Sn₃Se₂Br₂ (R3̄m)
functional: DFT (r2SCAN)
electronic permittivity: 12.03

TiCeBa₂O₆ (C2/m)
functional: DFT (r2SCAN)
electronic permittivity: 5.37
lowest optical vibration: 16 cm⁻¹
highest vibration at Γ, with the longitudinal shift: 754 cm⁻¹
largest principal refractive index: 2.32
largest principal Born charge of Ti: 6.87 e

MoK₂O₂S₂ (C2/c)
functional: DFT (r2SCAN)
electronic permittivity: 3.50

RbIO₃ (R3m)
functional: DFT (r2SCAN)
electronic permittivity: 3.49

half-Heusler RuVSb
functional: DFT (r2SCAN)
electronic permittivity: 26.72
lowest optical vibration at Γ: 195 cm⁻¹
highest vibration at Γ, with the longitudinal shift: 305 cm⁻¹
mean frequency of the polar vibrations: 217 cm⁻¹

GeSb₂O₅ (C2/c)
functional: DFT (PBEsol)
electronic permittivity: 3.97
lowest optical vibration at Γ: 23 cm⁻¹
highest vibration at Γ, with the longitudinal shift: 836 cm⁻¹
mean frequency of the polar vibrations: 100 cm⁻¹

CdHgO₂ (C2/m)
functional: DFT (r2SCAN)
electronic permittivity: 5.33

AlAsO4 (P3121)
functional: DFT (r2SCAN)
electronic permittivity: 2.57
lowest optical vibration: 49 cm⁻¹
highest vibration at Γ, with the longitudinal shift: 1042 cm⁻¹
width of negative permittivity between 770 and 1250 cm⁻¹: 101 cm⁻¹

ScAgSe₂ (R3̄m)
functional: DFT (r2SCAN)
electronic permittivity: 9.35

Zn₂MgP₂ (P3̄m1)
functional: DFT (r2SCAN)
electronic permittivity: 10.59
lowest optical vibration at Γ: 99 cm⁻¹
highest vibration at Γ, with the longitudinal shift: 345 cm⁻¹

Mg2GeSe4 (Pnma)
functional: DFT (r2SCAN)
electronic permittivity: 5.99
lowest optical vibration at Γ: 42 cm⁻¹
highest vibration at Γ, with the longitudinal shift: 320 cm⁻¹

AuNaS (Cmcm)
functional: DFT (r2SCAN)
electronic permittivity: 5.20

ReLiO₄ (I4₁/a)
functional: DFT (r2SCAN)
electronic permittivity: 3.03
lowest optical vibration: 65 cm⁻¹
highest vibration at Γ, with the longitudinal shift: 993 cm⁻¹
frequency of Li in step with its own copies: 224 cm⁻¹

AlNa₃F₆ (R3̄)
functional: DFT (r2SCAN)
electronic permittivity: 1.78

InAgS₂ (R3̄m)
functional: DFT (r2SCAN)
electronic permittivity: 9.46
lowest optical vibration: 61 cm⁻¹
highest vibration at Γ, with the longitudinal shift: 279 cm⁻¹
frequency of Ag in step with its own copies: 67 cm⁻¹

VLiO₃ (C2/m)
functional: DFT (r2SCAN)
electronic permittivity: 4.29